DFT results

Q: What does HSE12+SOC give for Ag2CdPbS2Se2 (space group Fmm2) (+2.4% shear strain between [100] and [010]) (remark: doubtful)?
A: The theoretical Eg (direct) is 0.524 eV.

Q: What does HSE06 give for ZnSnSeO6 (space group P312) (on the lattice of CdSnSeO6)?
A: The theoretical Eg (direct) is 2.695 eV.

Task: estimate the DD-r²SCANH result for GeH3Na (space group R3m).
Answer: theoretical Eg (direct) 3.975 eV

Task: estimate the PBEsol result for AgLiSe3SiTeZn (space group P1).
Answer: theoretical Eg (direct) 0.896 eV

Q: What does WC give for Al3P2Sb (space group I-4m2)?
A: The theoretical Eg (direct) is 1.145 eV.

Q: What does PBEsol give for Cs2Pb2Se4Sr (space group C2/m) (-1.5% biaxial strain in the (001) plane)?
A: The theoretical Eg (direct) is 1.081 eV.

Q: What does r²SCAN-L give for CdHgSTe (space group Cm) (remark: doubtful: the gap is so narrow that the bands may be crossed or inverted)?
A: The theoretical Eg (direct) is 0.121 eV.

Task: estimate the vdW-DF-cx result for ordered Mg0.5Cd0.5Se (space group P-4m2) (on the lattice of MgCdS2).
Answer: theoretical Eg (direct) 1.704 eV